Calculated properties

Compound  Case  Functional  Mean length of the N-Cu bonds to the surface [Å]  Mean Bader charge of a molecule's largest adsorbed fragment [e]  Change in the cell's dipole moment from the uninhibited surface (positive if its positive end points outward) [e Å]
clean Cu(111)  full inhibitor layer of 1,2,4-triazole (bound by triazole → C2H2N3* + ½ H2), grafting density 5.4 molecules/nm², 1.48 nm² simulation cell  r²SCAN+rVV10  2.02  -0.59  -0.80